Simulation summary

Ga on Hf's site near the interface of amorphous HfO2 on amorphous InGa3Zn2O8, 6.1 Å into the amorphous HfO2 from interface 1, at a site bonded to 7 O / HSE06 hybrid DFT (remark: one site in one model; a metastable level; this method missed its lab check) / transition level above valence band of amorphous InGa3Zn2O8 (0/-1): 1.43 eV / transition level below conduction band of amorphous InGa3Zn2O8 (0/-1): 1.43 eV / transition level above valence band of amorphous HfO2 (0/-1): 0.91 eV / transition level below conduction band of amorphous HfO2 (0/-1): 4.64 eV
carbon substituting for oxygen together with added hydrogen near the amorphous Al₂O₃/amorphous InGa₃Zn₂O₈ interface, 1.0 Å from interface 1 on the amorphous InGa₃Zn₂O₈ side / HSE06 hybrid DFT (remark: one site in one model; a metastable level; the glass itself may hold the carrier; the passivant doesn't stay bonded at the defect; a nearby site is lower; a lower state of another sort isn't counted; includes a wider rearrangement of the stack; an unsure charge correction; this method missed its lab check) / transition level above valence band of amorphous InGa3Zn2O8 (+4/+3): 2.65 eV